When a single Pt atom on unsupported pristine trigonal-prismatic (1H) monolayer WSe2 at 6% equibiaxial tensile strain is calculated with r2SCAN+rVV10 (remark: not checked against measurements; a trap on the path costs more to leave), the permeation barrier across the sheet, referenced to the landing site is 0.99 eV.

When one N atom on a free-standing h-BN sheet one atomic layer thick with a hole made by removing one six-membered ring, its 6 edge atoms each bearing a single H is calculated with RPBE-D3(0) on r2SCAN+rVV10 geometries (remark: r2SCAN+rVV10 missed the one such barrier measured; the atom probably desorbs more easily than it passes; assumes that the spin changes freely; changing places with one of the sheet's atoms may be far easier; partly strain, at r2SCAN+rVV10's lattice constant), the activation energy for crossing the sheet from the site where it lands is 1.27 eV.

We ran rev-vdW-DF2 on r2SCAN+rVV10 geometries on GaS monolayer, free-standing, with one top-side S point vacancy and one Cs atom (remark: not checked against measurements) and found that its through-layer migration barrier for an atom landing on the upper face, relative to its landing site is 4.71 eV and its out-of-plane diffusion barrier across the sheet from the bottom side, from the landing site is 4.73 eV.

When one Sr atom on an ideal, vacancy-free GaSe ML membrane (freestanding) is calculated with r2SCAN+rVV10 (remark: not checked against measurements), the permeation barrier across the sheet, referenced to the landing site is 2.11 eV.

When one Au atom on free-standing monolayer 1H-MoS2 with two S vacancies, one in each face and as close as they can be, at 4% biaxial tension is calculated with HSE06+rVV10 on r2SCAN+rVV10 geometries (remark: not checked against measurements; leaving the opening costs more), the permeation barrier across the sheet, referenced to the landing site is 0.86 eV.

When one Pb atom on suspended single-layer 1H-MoSe2 with two adjacent Se2 double vacancies, each an empty column is calculated with RPBE on r2SCAN+rVV10 geometries (remark: not checked against measurements; leaving the opening costs more), the permeation barrier across the sheet, referenced to the landing site is 2.30 eV.

We ran RPBE-D3(0) on r2SCAN+rVV10 geometries on a single carbon atom on a pristine suspended graphene membrane (remark: r2SCAN+rVV10 missed the one such barrier measured; bonds of the sheet break open; the atom probably desorbs more easily than it passes; changing places with one of the sheet's atoms may be far easier; changing places with one of the sheet's atoms is probably far easier; partly strain, at r2SCAN+rVV10's lattice constant) and found that its activation energy for crossing the sheet from the site where it lands is 2.64 eV.

We ran r2SCAN+rVV10 on one Ir atom on free-standing graphene with a six-atom hole (one ring) whose 6 rim atoms are replaced by O (remark: not checked against measurements; a trap on the path costs more to leave; assumes that the spin changes freely) and found that its permeation barrier across the sheet, referenced to the landing site is 1.61 eV.

We ran r2SCAN+rVV10 on one Ca atom on free-standing pristine monolayer GaS (remark: not checked against measurements) and found that its permeation barrier across the sheet, referenced to the landing site is 2.43 eV.

We ran rev-vdW-DF2 on r2SCAN+rVV10 geometries on one F atom on free-standing monolayer h-BN with a Stone-Wales defect (the relaxed defect's two sides differ, and one is called the upper) (remark: r2SCAN+rVV10 missed the one such barrier measured; bonds of the sheet break open; the atom heals the defect; partly strain, at r2SCAN+rVV10's lattice constant) and found that its activation energy for crossing the sheet downward from its landing site is 3.45 eV, its below-to-above crossing barrier from the landing site is 3.45 eV, its ΔE from the free atom to the saddle point for through-sheet diffusion is -0.07 eV, its transition-state energy for crossing the sheet vs. ½ F2 is 1.11 eV and its relative energy of the penetration transition state, pristine-sheet adatom reference is 2.01 eV.

When a single silicon atom on a pristine suspended graphene membrane is calculated with RPBE-D3(0) on r2SCAN+rVV10 geometries (remark: r2SCAN+rVV10 missed the one such barrier measured; bonds of the sheet break open; the atom probably desorbs more easily than it passes; assumes that the spin changes freely; partly strain, at r2SCAN+rVV10's lattice constant), the activation energy for crossing the sheet from the site where it lands is 6.04 eV.

When a single Mn atom on unsupported pristine trigonal-prismatic (1H) monolayer WSe2 at 2% equibiaxial tensile strain is calculated with rev-vdW-DF2 on r2SCAN+rVV10 geometries (remark: not checked against measurements; assumes that the spin changes freely), the permeation barrier across the sheet, referenced to the landing site is 0.64 eV and the trans-sheet penetration energy barrier measured from the deepest adsorption or binding site is 1.45 eV.